## indium monophosphide (InP), chromium dopant on an indium site (Cr$_{\mathrm{In}}$), neutral, 3 unpaired electrons
DFT-HSE06 results
remark: its small supercell probably lowers the symmetry; rough, as its electronic state depends on the k-points
distance between Cr and its 4 nearest P neighbours: 2.42 Å